DFT (PBE) predicts that Mg<sub>2</sub>CdZn<sub>3</sub>S<sub>3</sub>Se<sub>3</sub> in P31m has an electron band mass of 0.16 mₑ.

PBE+D3(BJ) gives a sheet of hafnium platinum sulfide (HfPtS<sub>4</sub>) in P2/m (N = 3 layers) (remark: doubtful: the cells may differ in a second way, such as a distortion that only some of them made, so their differences needn't come from the stated change) an electron band mass of 0.43 mₑ.

PBE+D3(BJ) predicts that Li<sub>8</sub>SeS<sub>3</sub> in Pm-3m has an electron band mass of 0.43 mₑ.

r2SCAN meta-GGA gives cesium cadmium lead fluoride (Cs<sub>3</sub>CdPb<sub>2</sub>F<sub>9</sub>) in P-3m1 (remark: doubtful) an electron band mass of 0.72 mₑ.

vdW-DF-cx predicts that a sheet of Sc2Te3 in R-3m (2 layers) has an electron band mass of 0.47 mₑ.

vdW-DF-C09 gives H4SnN2F2 in C2/m an electron band mass of 0.40 mₑ.

DFT (PBE) gives lanthanum hafnium titanium oxide (La<sub>4</sub>Hf<sub>3</sub>TiO<sub>14</sub>) in R-3m an electron band mass of 2.38 mₑ.

DFT-LDA predicts that a sheet of Mo<sub>2</sub>S<sub>3</sub>Se in P2<sub>1</sub>/m (1 ML) has an electron band mass of 0.53 mₑ.

r2SCAN meta-GGA gives Rb2KAsCl5F in I4mm an electron band mass of 0.99 mₑ.

PW91 predicts that ZrGe<sub>2</sub>Si<sub>3</sub>N<sub>8</sub> in Pm has an electron band mass of 0.53 mₑ.

DFT (PBEsol) gives Mg<sub>3</sub>CdH<sub>5</sub>F<sub>3</sub> in Amm2 an electron band mass of 0.48 mₑ.

DFT (PBEsol) predicts that cadmium magnesium oxide (CdMg<sub>3</sub>O<sub>4</sub>) in Amm2 has an electron band mass of 0.30 mₑ.